Compound; Case; Functional; Remark; Saddle-point energy with respect to the gaseous reactant [eV]
loss of one H atom from adsorbed CH3OH to the Mo(110) surface, leaving CH2OH* and H*, at a CH2CHCHCH2 precoverage of 1.8 per nm²; 1.12 nm² cell; rev-vdW-DF2; "this method missed its lab check on clean surfaces' barriers; the layer has a lower arrangement that the search missed; any barrier to entering the layer is left out"; 0.04